| Formula | System | Functional | Remark | Segregation energy from the film's middle (negative if favorable) [eV per Be] |
|---|---|---|---|---|
| Pca2_1 HfO2 (001) slab in vacuum (6 cation layers) | polar direction c, 1×2 lateral cell, positive face capped with 2 OH⁻ and negative face with 2 H⁺, 1 Be atoms on the Hf sublattice and 1 vacant O site per 52 Å² cell, dopants confined to the outermost cation layer of the positive-polarity face | one-shot HSE06 on r2SCAN+rVV10 orbitals and geometries | the same calculation in r2SCAN+rVV10 missed its lab check; includes a lasting rearrangement of the host; the doped film is only metastable with the dopants in the middle | -1.007 |